First-principles data

Within HSE06, an O vacancy with added 2 H near the interface of amorphous HfO2 on amorphous InGa3Zn2O8 (5.8 Å into the amorphous HfO2 from interface 1) (remark: one site in one model; a lower structure may be missing; the passivant doesn't stay bonded at the defect; not checked against measurements) is found to have an E_bind (>0 if bound) with respect to 2 separate H_i at 3.8 Å inside a-HfO2, EF at the a-InGa3Zn2O8 valence-band maximum of -0.62 eV, an interstitial-H binding energy (positive if bound) relative to 2 separate H_i 3.8 Å into amorphous HfO2, Fermi energy at the a-InGa3Zn2O8 gap center of -0.62 eV and an E_bind (>0 if bound) with respect to 2 separate H_i at 3.8 Å inside a-HfO2, EF at the a-InGa3Zn2O8 conduction-band minimum of -0.62 eV.